Simulation summary

RhPd8Au2 (C2/m, monoclinic) by r2SCAN -> 4d orbital population per Rh atom (occupied states) 8.2, occupied Rh 4d band centre relative to EF -2.37 eV, 4d orbital population per Pd atom (occupied states) 9.3, occupied Pd 4d band centre relative to EF -2.45 eV, 5d orbital population per Au atom (occupied states) 9.7, occupied Au 5d band centre relative to EF -4.25 eV
Ca2NiRhSb2 (Ibam) by r2SCAN -> 3d orbital population per Ni atom (occupied states) 9.0, occupied Ni 3d band centre relative to EF -1.86 eV, 4d orbital population per Rh atom (occupied states) 8.6, occupied Rh 4d band centre relative to EF -2.46 eV, 5s orbital population per Sb atom (occupied states) 1.7, occupied Sb 5s band centre relative to EF -9.98 eV
TmNiGe3 (Cmmm) by r2SCAN -> 4p orbital population per Ge atom (occupied states) 2.8, occupied Ge 4p band centre relative to EF -3.92 eV
La2Y5Sc2 (P-1, triclinic) by r2SCAN -> 5d orbital population per La atom (occupied states) 2.7, occupied La 5d band centre relative to EF -1.02 eV, 4f orbital population per La atom (occupied states) 0.1, occupied La 4f band centre relative to EF -0.53 eV, 4d orbital population per Y atom (occupied states) 2.0, occupied Y 4d band centre relative to EF -0.93 eV
C24H24N4O4Si (P-1, triclinic) by r²SCAN+rVV10 -> 2p orbital population per C atom (occupied states) 2.7, occupied C 2p band centre relative to the VBM -4.62 eV, 2p orbital population per O atom (occupied states) 4.6, occupied O 2p band centre relative to the VBM -4.38 eV
Ba6Pt3Au (P2_1/m, monoclinic) by r2SCAN -> 5p orbital population per Ba atom (occupied states) 6.0, occupied Ba 5p band centre relative to EF -14.12 eV, 5d orbital population per Pt atom (occupied states) 9.5, occupied Pt 5d band centre relative to EF -2.88 eV, 5d orbital population per Au atom (occupied states) 9.9, occupied Au 5d band centre relative to EF -4.48 eV
Pd12Au3Sb (P4/mmm, tetragonal) by r2SCAN -> 5p orbital population per Sb atom (occupied states) 3.0, occupied Sb 5p band centre relative to EF -4.92 eV
ordered Hf0.5Zr0.5Zn3 (P-6m2, hexagonal) by r2SCAN -> 5d orbital population per Hf atom (occupied states) 4.1, occupied Hf 5d band centre relative to EF -2.12 eV, 4d orbital population per Zr atom (occupied states) 4.0, occupied Zr 4d band centre relative to EF -1.98 eV, 3d orbital population per Zn atom (occupied states) 9.9, occupied Zn 3d band centre relative to EF -7.54 eV
Sc5Co2Rh (I4/mcm) by r2SCAN -> 3d orbital population per Sc atom (occupied states) 1.8, occupied Sc 3d band centre relative to EF -1.81 eV, 3d orbital population per Co atom (occupied states) 8.0, occupied Co 3d band centre relative to EF -1.92 eV, 4d orbital population per Rh atom (occupied states) 8.5, occupied Rh 4d band centre relative to EF -2.75 eV
CaCo2B2 (Fddd) by r2SCAN -> 3d orbital population per Co atom (occupied states) 7.9, occupied Co 3d band centre relative to EF -2.23 eV, 2p orbital population per B atom (occupied states) 2.7, occupied B 2p band centre relative to EF -3.34 eV
Ac2HgF8 (C2/m, monoclinic) by r2SCAN -> 5d orbital population per Hg atom (occupied states) 9.9, occupied Hg 5d band centre relative to the VBM -3.36 eV, 6d orbital population per Ac atom (occupied states) 0.8, occupied Ac 6d band centre relative to the VBM -2.51 eV, 5f orbital population per Ac atom (occupied states) 0.4, occupied Ac 5f band centre relative to the VBM -2.14 eV
VW2Se4S2 (P3m1, trigonal) by r²SCAN+rVV10 -> 3p orbital population per S atom (occupied states) 4.5, occupied S 3p band centre relative to EF -3.43 eV
Lu2TiO5 (C2/c, monoclinic) by r2SCAN -> 2p orbital population per O atom (occupied states) 4.9, occupied O 2p band centre relative to the VBM -2.13 eV
MgAl2Se4 (R-3m, rhombohedral) by r²SCAN+rVV10 -> 3p orbital population per Al atom (occupied states) 1.6, 4p orbital population per Se atom (occupied states) 4.8, occupied Se 4p band centre relative to the VBM -2.82 eV
ThPt3Si (I4mm, tetragonal) by r2SCAN -> 6d orbital population per Th atom (occupied states) 2.7, occupied Th 6d band centre relative to EF -3.50 eV, 5f orbital population per Th atom (occupied states) 0.6, occupied Th 5f band centre relative to EF -2.53 eV, 5d orbital population per Pt atom (occupied states) 8.9, occupied Pt 5d band centre relative to EF -4.07 eV
ordered Ba1.5Sr0.5Pd (C2/m, monoclinic) by r²SCAN+rVV10 -> 5p orbital population per Ba atom (occupied states) 6.0, occupied Ba 5p band centre relative to EF -14.23 eV, 4d orbital population per Pd atom (occupied states) 9.7, occupied Pd 4d band centre relative to EF -2.97 eV
V2Ga5 (P4/mbm, tetragonal) by r2SCAN -> 3d orbital population per V atom (occupied states) 4.0, occupied V 3d band centre relative to EF -1.93 eV, 4s orbital population per Ga atom (occupied states) 1.0, occupied Ga 4s band centre relative to EF -6.84 eV, 4p orbital population per Ga atom (occupied states) 2.2, occupied Ga 4p band centre relative to EF -3.90 eV
BiSc4Te3 (Cmmm) by r²SCAN+rVV10 -> 5s orbital population per Te atom (occupied states) 1.7, occupied Te 5s band centre relative to EF -12.94 eV, 5p orbital population per Te atom (occupied states) 4.7, occupied Te 5p band centre relative to EF -4.63 eV
SrTeSe2 (Pm, monoclinic) by r²SCAN+rVV10 -> 5s orbital population per Te atom (occupied states) 1.9, occupied Te 5s band centre relative to the VBM -11.06 eV, 5p orbital population per Te atom (occupied states) 3.8, occupied Te 5p band centre relative to the VBM -3.04 eV, 4p orbital population per Se atom (occupied states) 4.8, occupied Se 4p band centre relative to the VBM -2.49 eV
Tl2PbCeI8 (P2/m, monoclinic) by r²SCAN+rVV10 -> 6s orbital population per Tl atom (occupied states) 1.9, occupied Tl 6s band centre relative to the VBM -4.03 eV, 6p orbital population per Tl atom (occupied states) 1.0, 6s orbital population per Pb atom (occupied states) 2.0, occupied Pb 6s band centre relative to the VBM -7.21 eV, 6p orbital population per Pb atom (occupied states) 1.6
Hf10VSnSb4 (I422, tetragonal) by r2SCAN -> 5d orbital population per Hf atom (occupied states) 3.2, occupied Hf 5d band centre relative to EF -1.94 eV, 3d orbital population per V atom (occupied states) 3.8, occupied V 3d band centre relative to EF -1.49 eV, 5s orbital population per Sn atom (occupied states) 1.2, occupied Sn 5s band centre relative to EF -8.63 eV
Mg5Ge2Bi2 (Cmce, orthorhombic) by r2SCAN -> 6p orbital population per Bi atom (occupied states) 4.3, occupied Bi 6p band centre relative to EF -2.68 eV
MgUF6 (Fm-3m) by r²SCAN+U -> 6d orbital population per U atom (occupied states) 1.1, occupied U 6d band centre relative to the VBM -5.61 eV, 5f orbital population per U atom (occupied states) 2.6, occupied U 5f band centre relative to the VBM -1.25 eV, 2p orbital population per F atom (occupied states) 5.6, occupied F 2p band centre relative to the VBM -4.96 eV
ordered Sc2Ge0.5Si0.5N (P-6m2, hexagonal) by r2SCAN -> 3d orbital population per Sc atom (occupied states) 1.7, occupied Sc 3d band centre relative to EF -2.80 eV, 4s orbital population per Ge atom (occupied states) 1.5, occupied Ge 4s band centre relative to EF -8.46 eV, 4p orbital population per Ge atom (occupied states) 3.0, occupied Ge 4p band centre relative to EF -2.61 eV
C15H18O2S (P21) by r²SCAN+rVV10 -> 2p orbital population per C atom (occupied states) 2.9, occupied C 2p band centre relative to the VBM -5.16 eV, 1s orbital population per H atom (occupied states) 0.7, occupied H 1s band centre relative to the VBM -5.99 eV, 2p orbital population per O atom (occupied states) 4.6, occupied O 2p band centre relative to the VBM -4.51 eV
Ni6PdPt5 (Immm, orthorhombic) by r2SCAN -> 3d orbital population per Ni atom (occupied states) 8.7, occupied Ni 3d band centre relative to EF -2.02 eV, 4d orbital population per Pd atom (occupied states) 9.3, occupied Pd 4d band centre relative to EF -3.37 eV, 5d orbital population per Pt atom (occupied states) 9.0, occupied Pt 5d band centre relative to EF -3.71 eV
Cu3Ti2Nb2O12 (C2/m, monoclinic) by r²SCAN+U -> 3d orbital population per Cu atom (occupied states) 9.2, occupied Cu 3d band centre relative to the VBM -3.42 eV, 3d orbital population per Ti atom (occupied states) 1.8, occupied Ti 3d band centre relative to the VBM -3.35 eV, 4d orbital population per Nb atom (occupied states) 2.5, occupied Nb 4d band centre relative to the VBM -4.27 eV
C19H16FN3O (P-1) by r²SCAN+rVV10 -> 2p orbital population per N atom (occupied states) 3.1, occupied N 2p band centre relative to the VBM -4.46 eV, 2p orbital population per F atom (occupied states) 5.3, occupied F 2p band centre relative to the VBM -5.81 eV
FrPtIO6 (P312, trigonal) by r2SCAN -> 5d orbital population per Pt atom (occupied states) 7.6, occupied Pt 5d band centre relative to the VBM -3.42 eV, 5p orbital population per I atom (occupied states) 1.5, occupied I 5p band centre relative to the VBM -6.67 eV, 2p orbital population per O atom (occupied states) 4.9, occupied O 2p band centre relative to the VBM -3.20 eV
Li2Ca3Al (P-3m1, trigonal) by r2SCAN -> 3p orbital population per Al atom (occupied states) 3.6, occupied Al 3p band centre relative to EF -1.05 eV
InGaNpCl6 (P4_2nm, tetragonal) by r²SCAN+U -> 5s orbital population per In atom (occupied states) 1.9, occupied In 5s band centre relative to the VBM -1.98 eV, 5p orbital population per In atom (occupied states) 0.7, 4s orbital population per Ga atom (occupied states) 1.9, occupied Ga 4s band centre relative to the VBM -3.00 eV, 4p orbital population per Ga atom (occupied states) 0.7
Fe2Co4Zn2C (I4/mmm, tetragonal) by r2SCAN -> 2p orbital population per C atom (occupied states) 3.6, occupied C 2p band centre relative to EF -5.55 eV